Computed values

compound; symmetry; case; theory; remark; result
ordered Zr₀.₂₅Ti₀.₇₅Se₂; -; Sn-for-Ti substitution in a sheet, 1 in 9; PBEsol; -; work function Φ 5.41 eV
SiO₂; No. 1; Be-for-Si substitution (site 2 of 4), 1 in 8; DD-RSH-CAM; -; "calculated energy of the lowest unoccupied state relative to the highest occupied state 6.148 eV; total spin magnetic moment of the cell 2 μ_B; highest spin moment of any atom 0.750 μ_B"
Zn₃Ni₂Zr; No. 191; neutral Zr-on-Zn antisite defect, 36-atom cell; r²SCAN; -; electronic density of states near the Fermi level (within about 0.4 eV) 0.525 states/eV per atom
BaCdOSe; P63mc; neutral Cd interstitial, 32-atom cell, from the pure elements; PBEsol; -; formation energy 2.48 eV
FeCo3; R-3m; (11-20) surface, 3.7 Å film; HSE06; -; calculated energy gap 0.00 eV
SrPuO4; R-3m; N substituting for O (4-fold site), 1 in 16; r²SCAN; doubtful: the cells may be in different spin or electronic states, so their differences needn't come from the stated change; energy of substitution 4.05 eV
WO₂F₂; No. 9; -; HSE06; -; calculated lowest direct bandgap 4.485 eV
Al7P3As4; P1; neutral H interstitial, 28-atom cell, from the pure elements; PBEsol; -; formation energy 1.59 eV